LAK with a full core hole on r2SCAN geometries gives an O atom (neighbours Ga at 2.01 Å (which has 5 O), In at 2.03 Å (4 O), In at 2.27 Å (5 O), In at 2.27 Å (5 O); 2.59 Å from the defect) at an O vacancy (charge 0; the missing O was bonded to 4 In; nearest metals In at 1.7 Å, In at 1.9 Å, In at 2.4 Å, In at 2.7 Å and In at 3.6 Å) in amorphous phase of In-Ga-Zn-O with 2:1:1 cation stoichiometry (remark: such values missed their lab check; a learned potential made the glass) an O K-edge XANES onset shift (same atom, with defect minus without) of -0.42 eV and a centre-of-gravity shift of the O K-edge absorption spectrum with respect to the same atom in the defect-free cell of -0.22 eV. transition-state theory on r2SCAN+rVV10 predicts that the reaction O-H* + GeH4 → O-GeH3* + H2 on amorphous Al<sub>2</sub>O<sub>3</sub> film surface with an areal OH density of 7.2/nm² (at a gas pressure of 10 Pa, in a 1.11 nm² simulation cell) (remark: this method missed its lab check on sticking probabilities; a higher saddle may lie on the way; a lower path may exist; one patch of a glass that a learned potential made; other bonds change too; the slab has a lower form) has a log10 of the backward rate constant (s⁻¹) at 250 °C of -4.7 and a log10 of the reaction probability at 250 °C of -15.8. harmonic transition-state theory on rev-vdW-DF2 predicts that the elementary step *SiN → *N + *Si on the Si-terminated tetragonal WSi<sub>2</sub>(112) surface (remark: this method missed its lab check on barriers; the surface itself rearranges; the saddle has no imaginary mode on a rigid slab) has a log10(k<sub>f</sub>/s⁻¹) at 200 °C of 7.5, a log10(k<sub>f</sub>/s⁻¹) at 300 °C of 8.4 and a log10(k<sub>f</sub>/s⁻¹) at 400 °C of 9.1. r2SCAN meta-GGA predicts that Ge migration by the interstitial mechanism in InGaZnO4 in P2/m (with its cations ordered, path: the lowest for long-range travel along one line, charge +2) (remark: a rival form or path lies close; not checked against measurements) has an energy barrier to migration with the cell volume changed hydrostatically by -1.5% of 1.600 eV, an energy barrier to migration with the cell volume changed hydrostatically by +1.5% of 1.517 eV, a migration energy at -2% biaxial strain in the (001) plane of 1.552 eV, a migration barrier E<sub>m</sub>, uniaxially stressed along [100] to -1% strain of 1.580 eV and a migration barrier E<sub>m</sub>, uniaxially stressed along [100] to +1% strain of 1.544 eV. DFT (PBEsol) gives the band of the rock of CH3 bonded to Si (mixed with the antisymmetric Si-C stretch of CH3 bonded to Si; motion of the slab's own bonds; the 3rd highest in wavenumber of 3 such; 12 modes per cell) on TMS-functionalized SiO<sub>2</sub>(101) (α-cristobalite, 2.4 OTMS and 2.4 OH per nm²) (cell area 1.6 nm²) (remark: not checked against measurements; one of several forms of this termination; less sure, as it couples to atoms that were held; rough, from few k-points) an in-plane IR intensity per cell (x + y) of 940 km/mol. ωB97M-V/SMD//B3LYP-D4 predicts that the second transition state in the aqueous cleavage of the Si-C bond of Si(OH)3-CH2SiH3 (a cluster model of SiC or SiCO) by water (4 further explicit waters, in pure water, associative path; at this point: Si-C breaks and H transfer) has a Wiberg index of the scissile Si–C bond to the leaving group of 0.16, a central Si atomic charge (IAO) of 1.90 e and a leaving C atom charge (IAO) of -1.23 e. r2SCAN with half a core hole predicts that an O atom (neighbours Ga at 1.83 Å (which has 4 O), In at 2.11 Å (5 O), In at 2.19 Å (6 O)) in a-In-Ga-O (cation ratio In:Ga = 3:1) (pristine, quenched model 1, 1 eV broadening, energies calibrated against the measured ZnO peak) (remark: not checked against measurements; a learned potential made the glass) has an O K-edge absorption intensity at the top of peak 1 of 3 (as a cross section) of 1.27 Mb, a X-ray absorption cross-section σ at the 2nd of 3 O K-edge peaks of 0.96 Mb and a σ<sub>abs</sub> at the 3rd of 3 O K-edge peaks of 0.93 Mb. RPBE//r2SCAN+rVV10 predicts that a full inhibitor layer of phenylphosphonic acid (bound by PhPO3H2 → PC6H6O3* + ½ H2) on clean Ru(0001) surface (1.9 molecules per nm² in a 1.57 nm² surface cell) (remark: r2SCAN+rVV10 missed its lab check on layers' densities and losses) has a mean reaction energy, ΔE<sub>rxn</sub>, per molecule of -1.11 eV and a re-adsorption reaction energy of the least strongly bound molecule of -0.82 eV. rev-vdW-DF2 gives AlH(CH<sub>3</sub>)<sub>2</sub> adsorbed on the Cl-precovered (7.5 nm⁻²), Al/Ni-terminated NiAl(110) surface (surface cell area 0.94 nm²) (remark: the layer rearranges into a higher form than its reference, and a lower one may exist) a net QTAIM charge on the adsorbate of 0.30 e, an adsorption-induced work function shift Δφ of -0.15 eV and a highest adsorbate normal-mode frequency (harmonic approximation) of 3016 cm^-1. ωB97M-V//ωB97X-D3(BJ) gives the gas-phase dissociative electron attachment e⁻ + SiF4(PMe3) → SiF4⁻ + PMe3 (remark: not checked against measurements) a reaction threshold energy from thermochemistry at 0 K of 0.55 eV. ωB97M-V/SMD//B3LYP-D4 with no outer waters and a literature proton hydration energy gives aqueous H⁺ dissociation ([In(OH)<sub>3</sub>(H<sub>2</sub>O)<sub>3</sub>] = [In(OH)<sub>4</sub>]⁻ + 2 H<sub>2</sub>O + H⁺) (remark: this method missed its lab check; the method's mean absolute error on like measurements is 4.1 log units) a pKa (25 °C) of 6.0 and a standard Gibbs free energy of reaction at 25 °C of 34.4 kJ/mol. scalar-relativistic CCSD(T) gives a pair of neutral C and Al atoms in vacuum (zero of energy at infinitely separated atoms, lowest electronic state obtained) (remark: not checked against measurements) a pair interaction energy at an interatomic distance of 0.3 Å of 868.1 eV, a pair interaction energy at an interatomic distance of 0.35 Å of 609.4 eV, a pair interaction energy at an interatomic distance of 0.4 Å of 434.8 eV, a pair interaction energy at an interatomic distance of 0.45 Å of 315.3 eV, a pair interaction energy at an interatomic distance of 0.5 Å of 232.6 eV and a pair interaction energy at an interatomic distance of 0.6 Å of 133.4 eV. RPBE//rev-vdW-DF2 predicts that PtF<sub>6</sub>/PtSi(011), Si-terminated, axes b < a < c (remark: the same calculation in rev-vdW-DF2 missed its lab check on binding energies; some starts fell apart, so it may be short-lived) has a harmonic Gibbs free energy of adsorption at 10 Pa and 200 °C of -4.26 eV, a harmonic Gibbs free energy of adsorption at 10 Pa and 300 °C of -4.01 eV and a harmonic Gibbs free energy of adsorption at 10 Pa and 400 °C of -3.76 eV. r2SCAN+rVV10 + SOC gives a vacancy of P in free-standing monolayer phosphorene (remark: such values missed their lab check) an ε(0/-1) − E<sub>v</sub> of 0.77 eV, an E<sub>c</sub> − ε(0/-1) of 0.26 eV and a CTL (0/-1) w.r.t. vacuum of -4.42 eV. rev-vdW-DF2 gives the elementary step *PF → *F + *P on the Al/Ir-terminated (110) surface of IrAl (remark: the saddle has no imaginary mode on a rigid slab; the saddle is mainly another motion than the bond's breaking) a F-P bond length in the transition state (breaking bond) of 3.17 Å, a Q<sub>ads</sub>^TS (Bader, net) of -0.98 e and a ZPE correction to the forward barrier of -0.02 eV. scalar-relativistic CCSD(T) gives an isolated pair of neutral Ca and Pd atoms (lowest electronic state found, spin-unrestricted) (remark: unlike r2SCAN's) a number of excess majority-spin electrons at a distance of 0.4 Å of 2 and a number of excess majority-spin electrons at a distance of 0.45 Å of 2.